Within r2SCAN+rVV10 with HSE06 band edges, Al substituting for Sn in monoclinic platinum tin sulfide Pt2SnS6 (C2/m) (in the growth regime where the defect forms most readily) (remark: further charges may be stable) is found to have a formation energy ΔE_f with the Fermi level at the center of the bandgap of 0.30 eV. Within r²SCAN, the (1 0 0) surface plane of orthorhombic iridium silicide Ir2Si (Pnma) (terminated by Si over Ir) is found to have a direction-averaged surface stress (tensile positive) of 2.1 N/m.